Relaxed structures from a DFT study of S on C's site at the Si core of the 90° Shockley partial in SiC (F-43m)

They can include metastable forms and reference structures, such as a clean host or a free molecule. Learned potentials proposed many of the starting structures, and made any amorphous part.

The defect in the dipole's cell (C287SSi288, charge +2), relaxed in r2SCAN:
576
Lattice="15.0888 -15.1411 0.0158 16.9147 15.1411 -0.0209 0 0 12.3218" pbc="T T T"
Si 17.451 -12.282 0.011
C 12.055 -10.417 0.01
Si 13.835 -9.78 0.009
C 8.444 -7.888 0.016
C 13.823 -7.883 0.006
Si 15.608 -7.255 0.005
C 15.644 -5.363 0.004
C 20.926 -5.378 0.005
Si 22.7 -4.782 0.022
Si 6.593 -4.709 0.008
Si 17.434 -4.733 0.002
C 22.753 -2.899 0.023
C 27.844 -2.916 0.008
C 6.518 -2.809 0.006
C 12.19 -2.821 0.001
Si 2.865 -2.199 0.01
Si 14.043 -2.199 0
C 2.614 -0.31 0.035
Si 0.803 0.322 0.006
Si 6.023 0.369 0.006
C 16.287 2.214 -0.005
C 27.269 2.156 0.006
Si 18.091 2.845 -0.007
Si 29.043 2.827 -0.006
C 18.158 4.734 0
C 23.551 4.679 0.028
C 12.874 4.774 0.003
Si 25.353 5.322 0.004
Si 14.639 5.386 0
Si 19.954 5.353 0.004
C 9.34 7.249 -0.004
C 14.638 7.259 0.005
C 19.967 7.252 0.002
Si 11.106 7.86 0.018
Si 16.403 7.89 -0.001
Si 21.754 7.88 0.006
C 11.081 9.718 0.047
C 16.362 9.776 -0.004
C 21.728 9.786 -0.003
Si 12.827 10.358 0.005
Si 18.123 10.408 -0.008
C 18.027 12.297 -0.014
Si 14.468 12.908 -0.017
Si 10.983 0.519 0.088
Si 23.547 2.752 0.065
Si 24.523 -2.322 0.17
C 25.057 -0.5 0.606
Si 8.823 0.643 0.842
C 26.59 -0.493 1.317
C 8.462 2.344 1.44
C 13.052 -12.936 1.547
C 14.738 -10.406 1.549
C 20.03 -10.364 1.53
Si 16.503 -9.77 1.547
C 11.131 -7.891 1.547
C 16.49 -7.884 1.545
C 21.775 -7.877 1.537
Si 12.93 -7.26 1.547
Si 23.546 -7.286 1.549
Si 18.26 -7.248 1.543
C 12.965 -5.353 1.547
C 18.292 -5.368 1.543
C 7.543 -5.315 1.547
Si 20.067 -4.751 1.545
Si 9.367 -4.709 1.498
Si 14.775 -4.732 1.545
C 20.15 -2.868 1.539
C 9.385 -2.759 1.454
C 14.88 -2.836 1.546
Si 11.348 -2.165 1.53
Si 16.704 -2.203 1.538
C 22.174 -0.382 1.489
C 16.944 -0.317 1.524
Si 13.547 0.341 1.542
Si 18.772 0.312 1.497
Si 30.169 0.311 1.512
C 3.26 2.228 1.534
C 13.661 2.23 1.538
C 18.966 2.2 1.527
Si 20.801 2.802 1.533
Si 4.973 2.912 1.514
Si 15.446 2.859 1.537
Si 10.224 2.979 1.51
C 15.501 4.742 1.541
C 20.848 4.706 1.543
C 26.245 4.662 1.539
C 10.226 4.809 1.535
Si 6.691 5.415 1.505
Si 12 5.397 1.541
Si 17.283 5.371 1.54
C 22.665 7.244 1.55
C 17.291 7.26 1.541
Si 13.751 7.88 1.546
Si 19.07 7.887 1.54
C 13.713 9.752 1.548
C 19.037 9.784 1.536
Si 15.461 10.397 1.536
Si 20.811 10.42 1.533
C 15.369 12.281 1.524
Si 17.104 12.93 1.524
C 16.885 14.821 1.52
Si 14.811 -12.295 1.551
Si 11.131 -9.812 1.552
Si 7.542 -7.255 1.558
C 23.542 -5.442 1.558
Si 25.291 -4.834 1.625
C 3.818 -2.819 1.556
Si 21.926 -2.271 1.553
Si 26.964 -2.328 1.555
Si 5.59 -2.161 1.556
C 5.35 -0.267 1.617
C 11.771 -0.285 1.567
Si 3.467 0.345 1.566
Si 26.27 2.722 1.552
Si 22.655 5.319 1.567
C 11.991 7.251 1.555
C 25.262 -2.994 1.715
C 24.386 2.105 1.656
Si 23.922 0.231 1.869
S 9.061 -0.283 2.864
Si 8.477 -2.413 3.047
C 29.277 -0.337 3.011
Si 21.346 0.268 3.018
Si 27.4 0.263 2.963
Si 7.572 2.961 3.005
C 7.583 4.804 3.036
C 15.714 -12.927 3.09
Si 17.459 -12.284 3.093
C 12.051 -10.425 3.089
C 17.395 -10.402 3.087
Si 13.833 -9.785 3.087
Si 19.145 -9.755 3.08
C 8.441 -7.893 3.097
C 13.823 -7.888 3.086
C 19.131 -7.887 3.082
Si 10.237 -7.25 3.085
Si 15.607 -7.257 3.085
Si 20.893 -7.268 3.079
C 15.645 -5.366 3.083
C 20.903 -5.414 3.084
C 10.254 -5.313 3.073
Si 22.669 -4.842 3.091
Si 6.621 -4.709 3.097
Si 12.083 -4.716 3.086
Si 17.433 -4.735 3.082
C 22.676 -3.018 3.089
C 27.847 -2.902 3.102
C 12.164 -2.806 3.094
C 17.536 -2.847 3.079
C 6.598 -2.726 3.098
Si 2.857 -2.202 3.09
Si 14.038 -2.193 3.089
Si 19.33 -2.222 3.076
C 2.621 -0.31 3.088
C 14.304 -0.305 3.106
C 19.551 -0.335 3.056
Si 0.814 0.323 3.071
Si 16.125 0.329 3.083
Si 11.121 0.457 3.103
C 16.293 2.215 3.077
C 21.662 2.155 3.096
C 27.244 2.161 3.065
C 5.824 2.35 3.065
C 11.04 2.285 3.062
Si 18.098 2.842 3.073
Si 29.031 2.816 3.061
Si 12.835 2.893 3.077
C 18.162 4.734 3.078
C 23.547 4.676 3.129
C 12.857 4.754 3.083
Si 25.353 5.316 3.087
Si 9.345 5.412 3.072
Si 14.633 5.376 3.082
Si 19.959 5.352 3.083
C 9.338 7.257 3.081
C 14.632 7.251 3.085
C 19.973 7.257 3.08
Si 11.109 7.855 3.102
Si 16.399 7.886 3.081
Si 21.763 7.883 3.086
C 11.09 9.702 3.129
C 16.359 9.771 3.077
C 21.744 9.808 3.077
Si 12.826 10.361 3.094
Si 18.12 10.404 3.074
C 18.022 12.294 3.065
Si 14.462 12.917 3.056
Si 5.976 0.504 3.223
Si 23.536 2.752 3.186
Si 24.357 -2.347 3.267
C 23.845 -0.514 3.732
C 22.307 -0.502 4.405
Si 7.964 0.618 4.449
C 26.734 -0.381 4.548
C 13.037 -12.94 4.623
Si 14.804 -12.301 4.628
C 14.734 -10.41 4.628
C 20.03 -10.362 4.629
Si 11.15 -9.789 4.63
Si 16.501 -9.773 4.627
C 11.14 -7.878 4.625
C 16.488 -7.887 4.625
C 21.778 -7.878 4.619
Si 7.54 -7.257 4.641
Si 12.936 -7.254 4.625
Si 18.257 -7.253 4.622
Si 23.546 -7.276 4.637
C 12.97 -5.353 4.621
C 18.286 -5.375 4.623
C 23.543 -5.426 4.644
C 7.542 -5.321 4.638
Si 20.061 -4.764 4.622
Si 9.363 -4.714 4.639
Si 14.778 -4.733 4.623
C 20.136 -2.892 4.62
C 3.796 -2.841 4.627
C 9.382 -2.762 4.634
C 14.886 -2.84 4.623
Si 21.908 -2.328 4.611
Si 26.959 -2.272 4.632
Si 5.548 -2.165 4.65
Si 11.306 -2.165 4.644
Si 16.706 -2.204 4.62
C 16.945 -0.318 4.62
Si 18.752 0.316 4.602
Si 30.148 0.308 4.57
C 3.254 2.227 4.622
C 13.649 2.229 4.622
C 18.954 2.205 4.617
C 8.442 2.363 4.562
Si 20.781 2.817 4.621
Si 26.34 2.802 4.638
Si 4.971 2.917 4.621
Si 10.21 2.928 4.618
Si 15.443 2.855 4.619
C 15.498 4.739 4.621
C 20.841 4.717 4.628
C 26.28 4.707 4.623
C 10.218 4.778 4.609
Si 6.695 5.409 4.592
Si 11.991 5.385 4.629
Si 17.282 5.367 4.62
C 11.988 7.242 4.638
C 22.661 7.25 4.632
C 17.289 7.255 4.62
Si 13.75 7.873 4.628
Si 19.068 7.881 4.621
C 13.715 9.744 4.628
C 19.031 9.776 4.615
Si 15.46 10.397 4.616
Si 20.803 10.409 4.619
C 15.367 12.286 4.603
Si 17.104 12.931 4.603
C 16.886 14.823 4.584
Si 25.3 -4.823 4.684
C 25.277 -2.973 4.74
C 5.152 -0.294 4.691
C 11.599 -0.267 4.702
Si 3.4 0.333 4.65
Si 13.489 0.35 4.66
C 24.559 2.139 4.741
Si 22.648 5.33 4.65
Si 24.989 0.257 4.954
C 7.794 -0.291 6.034
Si 21.519 0.259 6.048
Si 8.301 -2.158 6.119
C 19.639 -0.338 6.102
C 29.359 -0.34 6.126
Si 27.566 0.262 6.082
C 21.694 2.156 6.138
C 5.874 2.257 6.146
Si 7.578 2.968 6.128
C 7.576 4.806 6.132
C 18.024 12.296 6.148
Si 14.468 12.908 6.144
C 15.706 -12.927 6.17
Si 17.451 -12.283 6.172
C 12.055 -10.417 6.172
C 17.394 -10.397 6.167
Si 13.835 -9.78 6.17
Si 19.143 -9.738 6.162
C 8.443 -7.889 6.181
C 13.823 -7.883 6.167
C 19.136 -7.868 6.162
Si 10.242 -7.257 6.169
Si 15.608 -7.255 6.166
Si 20.904 -7.249 6.16
C 15.644 -5.363 6.165
C 20.927 -5.379 6.165
C 10.273 -5.34 6.16
Si 22.7 -4.783 6.183
Si 6.591 -4.711 6.179
Si 12.092 -4.723 6.163
Si 17.433 -4.734 6.163
C 22.753 -2.9 6.184
C 27.844 -2.916 6.168
C 6.514 -2.812 6.174
C 12.189 -2.822 6.157
C 17.539 -2.844 6.16
Si 2.861 -2.2 6.178
Si 14.041 -2.2 6.163
Si 19.341 -2.22 6.152
C 2.606 -0.311 6.195
C 14.31 -0.315 6.17
Si 0.798 0.321 6.166
Si 16.113 0.326 6.154
Si 5.997 0.36 6.212
C 16.286 2.213 6.159
C 27.268 2.156 6.167
C 11.079 2.351 6.156
Si 18.091 2.844 6.156
Si 23.547 2.752 6.227
Si 29.042 2.827 6.155
Si 12.837 2.908 6.165
C 18.157 4.734 6.162
C 23.551 4.678 6.191
C 12.87 4.769 6.166
Si 25.353 5.321 6.167
Si 9.345 5.402 6.151
Si 14.636 5.383 6.164
Si 19.954 5.352 6.166
C 9.34 7.248 6.158
C 14.637 7.257 6.167
C 19.966 7.251 6.164
Si 11.105 7.86 6.181
Si 16.401 7.889 6.161
Si 21.753 7.878 6.17
C 11.081 9.718 6.208
C 16.36 9.774 6.158
C 21.726 9.784 6.159
Si 12.827 10.358 6.167
Si 18.122 10.406 6.156
Si 24.523 -2.322 6.331
Si 10.92 0.511 6.304
C 25.057 -0.5 6.767
Si 8.821 0.516 7.352
C 26.59 -0.493 7.478
C 9.407 -2.735 7.612
C 22.174 -0.382 7.65
C 8.452 2.327 7.632
C 13.051 -12.936 7.708
Si 14.81 -12.295 7.711
C 14.737 -10.406 7.709
C 20.029 -10.363 7.69
Si 11.132 -9.811 7.714
Si 16.503 -9.77 7.708
C 11.132 -7.891 7.71
C 16.491 -7.884 7.705
C 21.774 -7.875 7.699
Si 12.93 -7.258 7.709
Si 23.545 -7.285 7.711
Si 7.544 -7.241 7.722
Si 18.26 -7.248 7.703
C 12.966 -5.352 7.708
C 18.292 -5.368 7.703
C 23.541 -5.442 7.719
C 7.548 -5.301 7.71
Si 20.067 -4.75 7.705
Si 9.364 -4.672 7.675
Si 14.774 -4.732 7.706
C 20.15 -2.868 7.699
C 3.816 -2.818 7.72
C 14.879 -2.837 7.707
Si 21.926 -2.271 7.714
Si 26.964 -2.328 7.716
Si 5.593 -2.153 7.739
Si 11.339 -2.151 7.687
Si 16.703 -2.204 7.699
C 11.763 -0.296 7.744
C 16.946 -0.318 7.686
Si 3.451 0.344 7.731
Si 13.513 0.333 7.719
Si 18.773 0.312 7.658
Si 30.168 0.311 7.673
C 3.255 2.229 7.695
C 13.654 2.222 7.701
C 18.967 2.2 7.689
Si 26.27 2.723 7.714
Si 20.802 2.803 7.694
Si 4.97 2.913 7.681
Si 15.436 2.854 7.701
Si 10.206 2.96 7.689
C 15.498 4.738 7.703
C 20.849 4.708 7.704
C 26.246 4.663 7.701
C 10.221 4.802 7.699
Si 22.657 5.323 7.729
Si 6.69 5.416 7.672
Si 11.994 5.389 7.706
Si 17.28 5.37 7.702
C 11.989 7.247 7.717
C 22.668 7.25 7.711
C 17.291 7.259 7.702
Si 13.749 7.877 7.708
Si 19.07 7.888 7.702
C 13.712 9.751 7.71
C 19.038 9.785 7.698
Si 15.46 10.396 7.698
Si 20.813 10.424 7.699
C 15.367 12.28 7.686
Si 17.102 12.929 7.686
C 16.882 14.82 7.68
Si 25.291 -4.834 7.786
C 5.303 -0.264 7.789
C 24.387 2.106 7.818
C 25.262 -2.993 7.876
Si 23.923 0.231 8.031
C 9.107 -0.278 9.054
Si 27.4 0.263 9.125
C 17.393 -10.401 9.248
Si 13.833 -9.784 9.249
Si 19.143 -9.754 9.241
C 13.823 -7.887 9.247
C 19.13 -7.885 9.243
Si 15.608 -7.257 9.245
Si 20.892 -7.265 9.24
Si 10.237 -7.239 9.246
C 15.645 -5.366 9.244
C 20.902 -5.412 9.245
C 10.257 -5.304 9.233
Si 12.082 -4.708 9.246
Si 17.433 -4.735 9.243
C 22.676 -3.017 9.25
C 17.536 -2.847 9.24
Si 14.031 -2.192 9.248
Si 19.329 -2.222 9.237
Si 8.597 -2.108 9.185
C 19.552 -0.335 9.216
C 29.277 -0.337 9.173
Si 0.81 0.323 9.234
Si 16.12 0.326 9.242
Si 21.347 0.269 9.179
Si 10.88 0.354 9.247
C 11.021 2.241 9.219
C 16.293 2.213 9.237
C 27.244 2.162 9.226
C 5.818 2.358 9.228
Si 18.097 2.843 9.233
Si 29.032 2.816 9.222
Si 12.801 2.863 9.234
Si 7.571 2.962 9.175
C 12.849 4.738 9.243
C 18.163 4.736 9.239
C 7.578 4.809 9.204
Si 25.354 5.321 9.248
Si 9.342 5.411 9.233
Si 14.624 5.368 9.242
Si 19.961 5.357 9.243
C 14.629 7.246 9.246
C 9.338 7.257 9.243
C 19.978 7.264 9.241
Si 16.397 7.883 9.242
Si 21.771 7.9 9.247
C 16.358 9.77 9.238
C 21.761 9.828 9.238
Si 18.12 10.404 9.235
C 18.02 12.293 9.227
Si 14.462 12.917 9.217
C 15.711 -12.926 9.251
Si 17.455 -12.283 9.254
C 12.052 -10.425 9.25
C 8.443 -7.887 9.258
Si 22.669 -4.841 9.252
Si 6.648 -4.645 9.256
C 27.847 -2.903 9.264
C 12.164 -2.805 9.254
C 6.644 -2.667 9.256
Si 2.855 -2.201 9.252
C 2.61 -0.309 9.253
C 14.309 -0.308 9.265
C 21.663 2.156 9.257
Si 23.537 2.754 9.347
C 23.548 4.679 9.29
Si 11.108 7.853 9.262
C 11.09 9.702 9.29
Si 12.826 10.361 9.255
Si 24.357 -2.346 9.428
Si 5.984 0.508 9.369
C 23.846 -0.513 9.893
Si 8.083 0.516 10.355
C 22.308 -0.501 10.566
C 26.734 -0.381 10.709
Si 30.148 0.308 10.733
C 8.439 2.319 10.711
Si 10.199 2.916 10.748
Si 6.691 5.417 10.749
C 16.885 14.823 10.748
C 13.037 -12.94 10.784
Si 14.804 -12.301 10.789
C 14.734 -10.41 10.79
C 20.027 -10.359 10.79
Si 11.15 -9.788 10.79
Si 16.5 -9.773 10.788
C 11.141 -7.877 10.783
C 16.488 -7.887 10.787
C 21.776 -7.871 10.78
Si 12.936 -7.252 10.785
Si 18.257 -7.252 10.783
Si 23.545 -7.275 10.797
Si 7.543 -7.241 10.798
C 12.971 -5.351 10.782
C 18.286 -5.374 10.784
C 23.543 -5.425 10.805
C 7.549 -5.303 10.795
Si 20.06 -4.763 10.783
Si 25.3 -4.822 10.844
Si 9.363 -4.674 10.782
Si 14.777 -4.732 10.783
C 20.136 -2.891 10.781
C 3.802 -2.833 10.785
C 14.885 -2.841 10.783
C 9.404 -2.736 10.783
Si 21.908 -2.327 10.772
Si 26.959 -2.271 10.793
Si 11.301 -2.158 10.807
Si 16.704 -2.204 10.78
Si 5.562 -2.147 10.786
C 5.15 -0.28 10.839
C 11.604 -0.272 10.839
C 16.947 -0.318 10.778
Si 3.402 0.337 10.806
Si 13.468 0.346 10.795
Si 18.753 0.316 10.762
C 3.249 2.23 10.783
C 13.648 2.225 10.777
C 18.955 2.205 10.777
Si 20.782 2.818 10.781
Si 26.341 2.803 10.798
Si 4.966 2.919 10.778
Si 15.438 2.853 10.774
C 15.498 4.737 10.781
C 20.843 4.719 10.788
C 26.281 4.708 10.783
C 10.216 4.773 10.768
Si 22.65 5.336 10.81
Si 11.989 5.38 10.784
Si 17.281 5.367 10.779
C 11.987 7.239 10.798
C 17.291 7.256 10.781
C 22.665 7.257 10.792
Si 13.749 7.872 10.787
Si 19.07 7.885 10.781
C 13.715 9.743 10.789
C 19.035 9.779 10.775
Si 15.46 10.397 10.777
Si 20.81 10.417 10.775
C 15.367 12.286 10.764
Si 17.104 12.931 10.764
C 25.277 -2.973 10.901
C 24.559 2.14 10.902
Si 24.989 0.257 11.115
C 7.786 -0.301 12.051
Si 8.304 -2.156 12.24
Si 21.519 0.259 12.209
Si 27.566 0.262 12.243
Si 7.568 2.974 12.24
C 15.707 -12.927 12.332
C 17.394 -10.397 12.33
Si 19.143 -9.737 12.323
C 19.136 -7.867 12.324
Si 10.242 -7.256 12.323
Si 20.904 -7.247 12.322
C 10.274 -5.338 12.306
Si 12.092 -4.723 12.322
C 17.539 -2.844 12.321
Si 19.341 -2.219 12.313
C 14.31 -0.313 12.316
C 19.639 -0.338 12.263
C 29.359 -0.34 12.288
Si 16.114 0.327 12.308
C 21.694 2.157 12.298
C 5.872 2.262 12.305
C 11.092 2.361 12.306
Si 12.849 2.917 12.314
C 7.576 4.81 12.283
Si 9.346 5.403 12.303
